| Compound | Space group | Method | Remark | Result |
|---|---|---|---|---|
| Hf3Rh2PdAl3 | P-62m | r2SCAN | metallic, and in good metals electrons carry most of the heat | bulk/shear modulus ratio 3.17; compressional wave velocity 4.78 km s⁻¹; shear-wave speed c_s 2.25 km s⁻¹; average sound velocity 2.53 km s⁻¹; θ_D 294 K; minimum lattice thermal conductivity 0.78 W m⁻¹ K⁻¹ |
| Ti2V2Ir | No. 139 | r2SCAN | - | minimum V–V interatomic distance 2.56 angstrom; Ti–Ir nearest-neighbor distance 2.69 angstrom |
| Ta2Ni7 | No. 12 | r2SCAN | - | unscreened plasma energy of the conduction electrons 3.13 eV; unscreened plasma energy (minimum over polarisation directions) 2.61 eV; lowest plasmon frequency 16.73 eV; plasmonic figure of merit −ε′/ε″ at 633 nm 0.18; absorptance averaged over the solar spectrum in the opaque limit 35 %; VLT (10 nm film) 18 % |
| SrPu2Se4 | No. 63 | r2SCAN+rVV10 | - | unsigned on-site spin magnetic moment (Pu, w/ SOC) 4.59 Bohr magnetons; net spin moment with SOC 4.85 μB per formula unit |
| TaW4Si10 | No. 139 | r2SCAN | - | minimum Si–Si interatomic distance 2.58 angstrom; W–Si nearest-neighbor distance 2.60 angstrom; Ta–Si nearest-neighbor distance 2.65 angstrom |
| La2MgRuO6 | No. 148 | r2SCAN | - | shear modulus 73.9 GPa; E 193 GPa; Poisson's coefficient ν 0.31; calculated density 6.77 g/cm^3; bulk modulus −V(∂P/∂V) 166 GPa; universal anisotropy index A^U 0.06 |
| SrFeZr2N4 | No. 63 | HSE06 | - | calculated band gap 0.00 eV |
| TaMoO4 | No. 109 | r2SCAN+U | - | K_0 241 GPa |
| PdPt4B | C2/c | r2SCAN | - | unscreened plasma energy of the conduction electrons 4.82 eV; unscreened plasma energy (minimum over polarisation directions) 4.37 eV; plasmonic figure of merit −ε′/ε″ at 633 nm 0.69; absorptance averaged over the solar spectrum in the opaque limit 30 %; VLT (10 nm film) 27 %; spectral width of the hyperbolic regime 0.00 eV |
| KMnOsO6 | No. 149 | r2SCAN | - | main component V_zz of the EFG tensor at K -1.39 ×10²¹ V/m²; η of the EFG at K 0.06; unsigned quadrupole coupling constant (QCC) of K 2.02 MHz; highest NQR transition frequency for K 1.01 MHz; main component V_zz of the EFG tensor at Mn 0.51 ×10²¹ V/m²; η of the EFG at Mn 0.99 |
| As | P-3m1 | r2SCAN+rVV10 | - | R(450 nm) 39 %; R(550 nm) 36 %; R(633 nm) 35 %; R(650 nm) 35 % |
| strontium monofluorophosphate | No. 14 | r2SCAN | - | bulk/shear modulus ratio 1.79; compressional wave velocity 5.22 km s⁻¹; shear-wave speed c_s 2.95 km s⁻¹; average sound velocity 3.29 km s⁻¹; θ_D 409 K; minimum lattice thermal conductivity 1.1 W m⁻¹ K⁻¹ |